DFT results

LaCoSi3(101) [No. 107], spin polarization neglected / r2SCAN meta-GGA / surface energy per unit area 1.4 J/m²
Na4(BH4)3Br [No. 121] / G0W0@r2SCAN / calculated G₀W₀ gap 9.31 eV
La2ZrV2N6 [No. 139] / r2SCAN meta-GGA / formation enthalpy -1.5 eV atom⁻¹
ordered Sn0.125Ge0.875(311) [No. 215] / r2SCAN+rVV10 / surface energy per unit area 1.1 J/m²
Ir2Ga2Sn(012) [No. 54] / r2SCAN meta-GGA / surface energy per unit area 1.3 J/m²
Li3SrCaPN4 [No. 4] / r2SCAN+U ΔSCF, scaled to measurement / estimated lowest 4f→5d absorption energy of Ce³⁺ 1.77 eV
ZnAl6As4S4 [No. 119] / r2SCAN+rVV10 / formation enthalpy -0.9 eV atom⁻¹
MgAl2SnN4 [No. 7] / r2SCAN meta-GGA / calculated density 4.38 g/cm^3 / energy above the convex hull of competing phases 10 meV atom⁻¹ / cohesive energy per atom 4.97 eV atom⁻¹
CaZr3N4 [No. 221] / r2SCAN+rVV10 / V/N 12 Å^3/atom
NdNiSi2 [Cmcm], (111) surface, no spin / r2SCAN meta-GGA / surface energy per unit area 1.5 J/m²
CuPt3O6 [No. 65] / r2SCAN meta-GGA / V/N 11 Å^3/atom
Hf2SnO6 [Pbcn] / r2SCAN meta-GGA / stabilization energy due to electron self-trapping 0.59 eV / electron polaron level depth (E_CBM − ε_pol) 1.92 eV / energy gain from electron self-localization on a metal or metalloid atom 0.59 eV
NiCu4Zn [No. 174] / r2SCAN meta-GGA / formation enthalpy 0.0 eV atom⁻¹
NaCa3MnMo3O16 [No. 81] / r2SCAN+rVV10 / calculated band gap 1.3 eV
Y4Te5(001) [No. 87], slab: large / r2SCAN meta-GGA / adsorption energy E_ads of H at the r2SCAN level 0.08 eV / adsorption energy E_ads of N at the r2SCAN level 0.51 eV / r2SCAN adsorption energy of H relative to that of N -0.44 eV
cristobalite-type boron arsenate [No. 82] / HSE06 with spin-orbit coupling where it matters, over all directions / CBM effective mass 0.65 m_0
Bi2O5 [No. 15] / HSE06 hybrid DFT / calculated Eg (direct) 0.64 eV / calculated band gap with SOC 0.63 eV / calculated density 8.87 g/cm^3 / energy above the convex hull of competing phases 280 meV atom⁻¹
Ba6Bi5AuCl30 [No. 2] / HSEsol / calculated band gap 2.1 eV
In11CrW12O48 [No. 69] / r2SCAN+U / shear modulus μ 94 GPa / elastic modulus (E) 246 GPa
NaMgBi [No. 189] / r2SCAN meta-GGA / bulk modulus B0 32 GPa
BeGaAlSiN4 [Pc] / HSE06 hybrid DFT / calculated band gap 5.7 eV
Hg5Ga2Se8 [No. 119] / the study of doping limits (r2SCAN, against HSE06's band edges) / p-type dopability limit above the valence band edge 0.52 eV / E_CBM − E_pin for n-type doping -0.40 eV
KAlTeSe [No. 15], against: water / G0W0@r2SCAN / calculated G₀W₀ gap 4.21 eV
Pb3Sc4O12 [R3], (3-1-21) surface / r2SCAN meta-GGA / surface energy per unit area 1.0 J/m²